| formula | symmetry | theory | formation energy [eV per atom] |
|---|---|---|---|
| RhIn15Te8S16 | Cm | HSEsol | -0.52 |